DFT results

gaseous GaHI2
functional: PBE0-D3(BJ)
dipole moment of the molecule, μ: 1.02 D
HOMO level: -7.70 eV
computed energy difference between the LUMO and the HOMO: 5.66 eV
vibrational zero-point energy: 21.5 kJ mol⁻¹
S°(298 K): 336 J/(mol K)
harmonic frequency of the mode with the highest IR intensity: 591 cm^-1

gaseous BiH3, name: bismuth trihydride
functional: ωB97M-V without VV10//ωB97X-D3(BJ)
permanent dipole moment (PDM): 1.07 D

gaseous MoH(CH3O)(CO)5
functional: ωB97X-D3(BJ)
electric dipole magnitude: 0.76 D

gaseous TiCl2(NH2), name: amidodichlorotitanium
functional: ωB97M-V without VV10//ωB97X-D3(BJ)
permanent dipole moment (PDM): 2.84 D

isolated neutral Cl–Sn diatomic system, most stable electronic state found, plus sign indicates excess positive charge on the Sn side
functional: scalar-relativistic r²SCAN
dipole moment μ at an interatomic distance of 1.2 Å: -2.17 D
dipole moment μ at an interatomic distance of 1.3 Å: -2.46 D
dipole moment μ at an interatomic distance of 1.4 Å: -2.52 D
dipole moment μ at an interatomic distance of 1.5 Å: -2.36 D
dipole moment μ at an interatomic distance of 1.6 Å: -2.05 D
dipole moment μ at an interatomic distance of 1.8 Å: -1.11 D

gaseous BH2OCH(CH3)2
functional: ωB97X-D3(BJ)
electric dipole magnitude: 1.92 D

gaseous Sc(SiH3)Cl2, name: dichloro(silyl)scandium
functional: ωB97M-V without VV10//ωB97X-D3(BJ)
permanent dipole moment (PDM): 0.65 D

an isolated pair of neutral Mn and Os atoms, lowest electronic state found, positive if the Os end is positive
functional: scalar-relativistic r²SCAN
dipole moment μ at an interatomic distance of 0.7 Å: -1.33 D
dipole moment μ at an interatomic distance of 0.8 Å: -1.14 D
dipole moment μ at an interatomic distance of 0.9 Å: -1.07 D
dipole moment μ at an interatomic distance of 1 Å: -0.98 D
dipole moment μ at an interatomic distance of 1.1 Å: -0.09 D
dipole moment μ at an interatomic distance of 1.2 Å: -0.16 D

an isolated pair of neutral H and Ba atoms, lowest electronic state found, positive if the Ba end is positive
functional: scalar-relativistic r²SCAN
dipole moment μ at an interatomic distance of 1.2 Å: 0.69 D
dipole moment μ at an interatomic distance of 1.3 Å: 0.79 D
dipole moment μ at an interatomic distance of 1.4 Å: 1.00 D
dipole moment μ at an interatomic distance of 1.5 Å: 1.25 D
dipole moment μ at an interatomic distance of 1.6 Å: 1.52 D
dipole moment μ at an interatomic distance of 1.8 Å: 2.10 D

gaseous SeMe(NEt2)
functional: PBE0-D3(BJ)
dipole moment of the molecule, μ: 1.70 D
HOMO level: -6.13 eV
computed energy difference between the LUMO and the HOMO: 5.81 eV
vibrational zero-point energy: 462.2 kJ mol⁻¹
S°(298 K): 413 J/(mol K)
harmonic frequency of the mode with the highest IR intensity: 2959 cm^-1

isolated neutral Li–Pb diatomic system, most stable electronic state found, plus sign indicates excess positive charge on the Pb side
functional: scalar-relativistic r²SCAN
dipole moment μ at an interatomic distance of 1.5 Å: -1.63 D
dipole moment μ at an interatomic distance of 1.6 Å: -2.33 D
dipole moment μ at an interatomic distance of 1.8 Å: -3.28 D
dipole moment μ at an interatomic distance of 2 Å: -3.91 D
dipole moment μ at an interatomic distance of 2.2 Å: -4.44 D

isolated neutral He–Ru diatomic system, most stable electronic state found, plus sign indicates excess positive charge on the Ru side
functional: scalar-relativistic r²SCAN
dipole moment μ at an interatomic distance of 1.3 Å: 0.73 D
dipole moment μ at an interatomic distance of 1.4 Å: 0.64 D
dipole moment μ at an interatomic distance of 1.5 Å: 0.55 D
dipole moment μ at an interatomic distance of 1.6 Å: 0.46 D
dipole moment μ at an interatomic distance of 1.8 Å: -1.88 D
dipole moment μ at an interatomic distance of 2 Å: -1.65 D

gaseous GaMeF2, name: difluoro(methyl)gallium
functional: ωB97M-V without VV10//ωB97X-D3(BJ)
permanent dipole moment (PDM): 3.68 D

gaseous TiHCl, name: chlorohydridotitanium
functional: ωB97M-V without VV10//ωB97X-D3(BJ)
permanent dipole moment (PDM): 3.28 D

gaseous Ga(CH2tBu)2(acac) (CH2tBu has SMILES CC(C)(C)[CH2-]), from the crystal with space group P-1, 2 formula units per primitive cell, hypothetical packing copied from the In analogue
functional: rev-vdW-DF2
magnitude of the molecular dipole: 3.03 D
mean distance between bonded gallium and oxygen atoms: 1.982 Å
mean distance between bonded gallium and carbon atoms: 1.983 Å

gaseous Hacnac, name: 4-methylamino-3-penten-2-one
functional: ωB97M-V without VV10//ωB97X-D3(BJ)
permanent dipole moment (PDM): 3.54 D
α$_{iso}$ (static, electronic): 14.1 Å3

isolated neutral Sc–Bi diatomic system, most stable electronic state found, plus sign indicates excess positive charge on the Bi side
functional: scalar-relativistic r²SCAN
dipole moment μ at an interatomic distance of 0.7 Å: -2.19 D
dipole moment μ at an interatomic distance of 0.8 Å: -2.09 D
dipole moment μ at an interatomic distance of 0.9 Å: -3.38 D
dipole moment μ at an interatomic distance of 1 Å: -4.30 D
dipole moment μ at an interatomic distance of 1.1 Å: -5.08 D
dipole moment μ at an interatomic distance of 1.2 Å: -5.30 D

gaseous InH2(NHMe)
functional: PBE0-D3(BJ)
dipole moment of the molecule, μ: 0.39 D
HOMO level: -6.34 eV
computed energy difference between the LUMO and the HOMO: 5.19 eV
vibrational zero-point energy: 171.5 kJ mol⁻¹
S°(298 K): 318 J/(mol K)
harmonic frequency of the mode with the highest IR intensity: 1845 cm^-1

gaseous RuH(OH)F4
functional: ωB97X-V
remark: spin-contaminated; a species has a lower, rearranged form
electric dipole magnitude: 2.21 D

gaseous SiF3(Me-amd), Me-amd: N,N'-dimethylacetamidinato
functional: PBE0-D3(BJ)
dipole moment of the molecule, μ: 6.85 D
HOMO level: -6.93 eV
computed energy difference between the LUMO and the HOMO: 6.37 eV
vibrational zero-point energy: 373.2 kJ mol⁻¹
S°(298 K): 452 J/(mol K)
harmonic frequency of the mode with the highest IR intensity: 1550 cm^-1

gaseous ReMe4, name: tetramethylrhenium
functional: ωB97M-V without VV10//ωB97X-D3(BJ)
permanent dipole moment (PDM): 0.00 D

gaseous Ni(PF3)4
functional: PBE0-D3(BJ)
dipole moment of the molecule, μ: 0.00 D
HOMO level: -8.21 eV
computed energy difference between the LUMO and the HOMO: 7.26 eV
vibrational zero-point energy: 112.4 kJ mol⁻¹
S°(298 K): 619 J/(mol K)
harmonic frequency of the mode with the highest IR intensity: 906 cm^-1

gaseous CoCp(chd), chd: 1,3-cyclohexadiene
functional: PBE0-D3(BJ)
dipole moment of the molecule, μ: 0.43 D
HOMO level: -5.69 eV
computed energy difference between the LUMO and the HOMO: 5.39 eV
vibrational zero-point energy: 552.2 kJ mol⁻¹
S°(298 K): 416 J/(mol K)
harmonic frequency of the mode with the highest IR intensity: 3024 cm^-1

isolated neutral F–V diatomic system, most stable electronic state found, plus sign indicates excess positive charge on the V side
functional: scalar-relativistic r²SCAN
dipole moment μ at an interatomic distance of 0.4 Å: 1.78 D
dipole moment μ at an interatomic distance of 0.45 Å: 1.36 D
dipole moment μ at an interatomic distance of 0.5 Å: 0.22 D
dipole moment μ at an interatomic distance of 0.6 Å: 0.18 D
dipole moment μ at an interatomic distance of 0.7 Å: -1.23 D
dipole moment μ at an interatomic distance of 0.8 Å: -2.50 D

isolated neutral Ar–Pb diatomic system, most stable electronic state found, plus sign indicates excess positive charge on the Pb side
functional: scalar-relativistic r²SCAN
dipole moment μ at an interatomic distance of 2.2 Å: -2.72 D
dipole moment μ at an interatomic distance of 2.4 Å: -2.12 D
dipole moment μ at an interatomic distance of 2.6 Å: -1.60 D
dipole moment μ at an interatomic distance of 2.8 Å: -1.19 D
dipole moment μ at an interatomic distance of 3 Å: -0.88 D

gaseous TiHF2, name: difluorohydridotitanium
functional: ωB97M-V without VV10//ωB97X-D3(BJ)
permanent dipole moment (PDM): 1.19 D

gaseous Si(OMe)(OEt), name: ethoxo(methoxo)silicon
functional: ωB97M-V without VV10//ωB97X-D3(BJ)
permanent dipole moment (PDM): 1.75 D

gaseous [SnCl4]2
functional: PBE0-D3(BJ)
dipole moment of the molecule, μ: 0.01 D
HOMO level: -9.70 eV
computed energy difference between the LUMO and the HOMO: 6.43 eV
vibrational zero-point energy: 26.8 kJ mol⁻¹
S°(298 K): 593 J/(mol K)
harmonic frequency of the mode with the highest IR intensity: 401 cm^-1

isolated neutral Nb–Mo diatomic system, most stable electronic state found, plus sign indicates excess positive charge on the Mo side
functional: scalar-relativistic r²SCAN
dipole moment μ at an interatomic distance of 1.3 Å: -0.75 D
dipole moment μ at an interatomic distance of 1.4 Å: -0.62 D
dipole moment μ at an interatomic distance of 1.5 Å: -0.49 D
dipole moment μ at an interatomic distance of 1.6 Å: -0.39 D
dipole moment μ at an interatomic distance of 1.8 Å: -0.23 D
dipole moment μ at an interatomic distance of 2 Å: -0.27 D

gaseous SbOF2, name: difluorooxoantimony
functional: ωB97M-V without VV10//ωB97X-D3(BJ)
permanent dipole moment (PDM): 3.46 D

gaseous InMe2(NEt2), name: (diethylamido)dimethylindium
functional: ωB97M-V without VV10//ωB97X-D3(BJ)
permanent dipole moment (PDM): 0.64 D

gaseous CF3NO, name: trifluoronitrosomethane
functional: ωB97M-V without VV10//ωB97X-D3(BJ)
permanent dipole moment (PDM): 0.23 D
α$_{iso}$ (static, electronic): 4.30 Å3